compound	method	shortest interfacial contact distance [angstrom]
tetragonal MgGeAs₂(001)/cubic Si(100), coincidence cell 2	r²SCAN+rVV10	2.39
orthorhombic MgB₄(001)/hexagonal WSe₂(0001), coincidence cell 2	r²SCAN+rVV10	2.89